Simulation summary

Within GGA-PBE, Bi1 Hg1 S2 (space group P3m1, #156) is found to have a density of electronic states g(E) within roughly 0.2 eV on either side of the Fermi level of 0.424 states/eV per atom and an average electron speed at the Fermi level of 4.282 10⁵ m/s.
Within GGA-PBE, ferrite (Fe) is found to have a density of electronic states g(E) within roughly 0.2 eV on either side of the Fermi level of 0.963 states/eV per atom, an average electron speed at the Fermi level of 3.947 10⁵ m/s, a spin polarization around the Fermi energy of 47.38 % and a max. atomic spin moment m_s of 2.232 Bohr magnetons. Experiment gives Fe (Im-3m) an ordered moment of 2.2 μB (for Fe, polarized neutron diffraction).